| Compound | Theory | Remark | Sb-N distance to the leaving ligand in the reactant [Å] | Total Wiberg-Mayer bond order to the leaving ligand | Relaxed force constant of the bond that breaks [N/m] | Bader charge on the leaving ligand in the reactant [e] | Electronic dissociation energy to unrelaxed fragments [kJ/mol] |
|---|---|---|---|---|---|---|---|
| gas-phase reaction Sb(NMe2) → Sb + NMe2 | PBE0-D3(BJ) | a ground state's spin is unsure | 2.015 | 1.06 | 286 | -0.47 | 189 |
| gas-phase reaction Sb(NMe2)2 → Sb(NMe2) + NMe2 | PBE0-D3(BJ) | - | 2.022 | 0.93 | 253 | -0.51 | 214 |